Simulation summary

According to DFT (r2SCAN), Sn2GeSbAs (P-3m1) has a magnetization M of 0.0 μB/atom.

At the DFT-PBE level, MgPt$_2$Cu (P4/mmm) shows a crystallographic density D$_x$ of 13.42 g/cm³, an energy relative to competing phases of -14 meV/atom, an energy of cohesion of 4.56 eV per atom and a density of states at the Fermi level of 0.45 per eV per atom.

According to DFT (r2SCAN), LaBiCu$_2$S$_4$ (Pc) has a volume per atom of 20 A^3/atom.

At the r²SCAN+rVV10 level, TlSbO$_2$ (C2/c) shows a volume per atom of 20 A^3/atom.

According to r²SCAN+U, Na3UO4 (Cmmm) has a largest local moment of 0.84 μ_B, a magnetic polarization J of 0.00 T and an energetic preference for ferromagnetism over the lowest-lying alternative ordering of -5 meV per magnetic atom.

At the DFT-PBEsol level, NbCoSi (Pnma) shows a crystallographic density D$_x$ of 7.64 g/cm³ and a density of states at the Fermi level of 0.28 per eV per atom.

According to vdW-DF-cx, 2H-lead diiodide (P-3m1) has a magnetization M of 0.0 μB/atom.

According to hybrid DFT (HSE06), Cs$_4$BiSbCl$_{12}$ (R-3m) has a computed band gap E$_g$ of 0.8 eV.

At the HSE06+D3 level, TiOI$_2$ (Imm2) shows a magnetization M of 0.0 μB/atom.

At the DFT (r2SCAN) level, TaVW2B6 (I41md) shows a bulk modulus B of 330 GPa.

According to PBEsol, on the structure from r²SCAN, of the electrons alone, KCdAu$_3$(CN)$_6$ (C2) has a PBEsol refractive index of 1.840 and a birefringence at the GGA-PBEsol level of 0.208.

According to DFT (r2SCAN), YbP$_2$O$_4$Cl (Pmmm) has a volume per atom of 21 A^3/atom.

According to DFT (r2SCAN), Fe$_2$RhIrAl (I4mm) has an E$_f$ of -0.5 eV per atom.

At the DFT (r2SCAN) level, NaMnGe (P4/nmm) shows an E$_f$ of -0.2 eV per atom.

According to r²SCAN+U, orthorhombic CoSiAs2O6 (No. 46) has a volume per atom of 16 A^3/atom.

According to DFT (r2SCAN), cementite-type Pd$_3$Si has a crystallographic density D$_x$ of 9.94 g/cm³, an energy relative to competing phases of -52 meV/atom, an energy of cohesion of 4.85 eV per atom and a density of states at the Fermi level of 0.20 per eV per atom. In the lab, it shows a density of 10.12 g/cm³ (Fe3C type).

At the r²SCAN+U+rVV10 level, Cs$_2$MnVI$_6$ (Fm-3m) shows a largest local moment of 4.60 μ_B, a magnetic polarization J of 0.24 T and an energetic preference for ferromagnetism over the lowest-lying alternative ordering of 9 meV per magnetic atom.

At the hybrid DFT (HSE06) level, Ba2Bi2O2Te3 (C2/m) shows a computed direct band gap of 1.75 eV.

At the r²SCAN+U+rVV10 level, CsFeGeO$_4$ (F-43m) shows an E$_f$ of -1.8 eV per atom.

At the DFT (r2SCAN) level, KCoP (P4/nmm) shows a magnetization M of 0.0 μB/atom.

At the PET-OMat, by heating in classical dynamics level, Ba$_2$NdFeO$_5$ (P2$_1$/c) (temperature: 1600) shows an onset temperature of the first change in average crystal symmetry in MD heating runs using a universal machine-learning potential of 850 K.

At the rev-vdW-DF2 level, Mg(OH)$_2$·H$_2$O (P1) shows a volume per atom of 8 A^3/atom.

At the DFT (r2SCAN) level, Ba3Sr2As4 (Cmc21) shows a computed band gap E$_g$ of 0.9 eV.

According to DFT (r2SCAN), CaMnGe (Amm2) has a crystallographic density D$_x$ of 4.40 g/cm³, an energy relative to competing phases of 58 meV/atom and an energy of cohesion of 3.63 eV per atom.